DFT results

According to PBE, a selenium substitutional on chlorine (SeCl) in ZrWSb2Cl2 [P-6m2] (25% Se substitution) has a DOS near EF (about ±0.4 eV) of 0.613 states/eV per atom.
According to r2SCAN, neutral antisite aluminum on the ruthenium sublattice (AlRu) in B2 AlRu (supercell size: 32 atoms) has a DOS near EF (about ±0.4 eV) of 0.590 states/eV per atom.